Bi2 O8 Sr3 [R-3m] by PBEsol => average electron effective mass 0.26 m_0
Si3Ge2Sn [P3m1] by PET-OMAD-S (machine-learned potential) => ΔE_f 0.08 eV atom⁻¹
Co1 Mo2 Ni1 Si8 [P2/m] by SCAN => volume per atom 14.1 Å^3/atom
TaNb4N5 [P-6m2], +0.5% biaxial strain in the (0001) plane by PBEsol => lattice strain perpendicular to the (0001) planes -0.182 %